DFT results

At the HSE level, the (11-20) surface of CsLaTe2 in R-3m (7.0 Å film) shows an EA of 2.47 eV.
According to HSE, a (11-20) slab of trigonal Na2CdSTe in P3m1 (4.6 Å film) has an EA of 2.13 eV.
At the r²SCAN level, the (100) surface of Ga2Al3P5 in C2 (8.6 Å film) shows an EA of 4.59 eV.
According to r²SCAN+SOC, the (11-20) surface of RbBiF6 in R-3 (11.7 Å film) has an EA of 6.26 eV.